Computed values

optB88-vdW predicts that ordered ZnSe0.8Te0.2 (I-4m2) (under biaxial strain of -2% in the (100) plane) has a calculated E_gap of 0.86 eV.
PET-MAD-S 1.6 (machine-learned potential) gives NaSnCl3 (R3c) a cell volume per atom of 30.3 Å³/atom.
LDA predicts that MgRh2Al (P4/mmm) has a cell volume per atom of 13.5 Å³/atom.
r²SCAN+D3(BJ) gives AuIn (P4/nmm) a N(E) within ~0.4 eV of EF of 0.292 states/eV per atom.
mBEEF gives Nb4Co4Ga2BiSb (I-4) a calculated E_gap of 0.97 eV.
HSE predicts that Ni4CuAgAl2 (Cmmm) has a cell volume per atom of 12.1 Å³/atom.
PET-MAD-S 1.6 (machine-learned potential) gives Y4Ga2N (I4/mmm) a cell volume per atom of 23.4 Å³/atom.
HISS+SOC gives CaLi2In (Fm-3m) a N(E) within ~0.2 eV of EF of 0.498 states/eV per atom and an average band velocity magnitude at EF of 5.275 10⁵ m/s.
GGA-PBEsol predicts that Sr2AuCu (Amm2) has a cell volume per atom of 27.7 Å³/atom.
HSE gives LaScNi4In2 (P-6m2) a lowest zone-centre optic mode frequency (negative when imaginary) of 63.15 cm⁻¹.
GGA-PBEsol gives BeZnTe2 (P-4m2) a calculated minimum vertical band gap of 1.930 eV.
r²SCAN+rVV10 predicts that InTaO4 (C2/m) has an E_form of -2.61 eV per atom.
MACE-MPA-0 (machine-learned potential) predicts that LiIrAs2O6 (R3) (remark: doubtful: it relaxed to a cell whose proportions differ from the given one's by over 8%) has a bulk elastic modulus of 28 GPa.
GGA-PBEsol gives BiSbO3 (Pna21) (+3% strain applied along the [100] axis) a static dielectric constant κ of 28.2.
vdW-DF2 gives CeMg2Si2-type BaPd2As2 a N(E) within ~0.2 eV of EF of 0.400 states/eV per atom.
AM05 predicts that Sr2NaLaIr (P4/mmm) (lattice parameters set to Sr2CaLaIr values) has a calculated E_gap of 0.00 eV.
MACE-MPA-0 (machine-learned potential) predicts that Na2AcBiSe4 (P2/m) (remark: without LO-TO splitting) has a highest-frequency Γ mode without LO–TO splitting of 178 cm⁻¹.
HSE predicts that Hg4STe3 (R3m) (on the lattice of Cd4STe3) has a N(E) within ~0.2 eV of EF of 0.032 states/eV per atom.
vdW-DF3-opt1 predicts that HfSn2O6 (P-31m) has a lowest zone-centre optic mode frequency (negative when imaginary) of 95.28 cm⁻¹.
GGA-PBEsol gives ordered Zr0.5Ti0.5Si (Pmn21) a Debye temperature ΘD from the average sound velocity of 583.7 K.
GGA-PBEsol gives LuTiSi (P4/nmm) a cell volume per atom of 18.8 Å³/atom.
PET-MAD-S 1.6 (machine-learned potential) predicts that Ag2PbGeS2Se2 (C2) has an E_form of -0.39 eV per atom.
rVV10 gives W2SnSe4STe (Cm) (remark: doubtful: the cell and its end members may not have kept one structure) a mixing enthalpy with respect to Cm W2SnS5Te and Cm W2SnSe5Te of -8.345 meV atom⁻¹.
rMS-RPBEl gives TiPd (Pmma) (on the lattice of TiAg) a N(E) within ~0.2 eV of EF of 1.202 states/eV per atom and an average band velocity magnitude at EF of 2.660 10⁵ m/s.